When ZrTiSi4 (space group C2/m) (2 + 2 superlattice) is calculated with r2SCAN, the mean distance from Ti to its 10 nearest neighbours is 2.718 Å and the mean distance from Zr to its 10 nearest neighbours is 2.768 Å.